1. C15H18ClIN2O2Pt [P-1]: r2SCAN+rVV10 mean Bader effective charge QB of N -1.27 e, mean Bader effective charge QB of H 0.07 e, mean Bader effective charge QB of Pt 0.83 e, mean Bader effective charge QB of C 0.25 e, mean Bader effective charge QB of O -1.20 e, mean Bader effective charge QB of I -0.43 e
2. CsRbN2O6 [#15]: HSE06 computed min. direct gap 5.20 eV, computed Eg^SOC 5.20 eV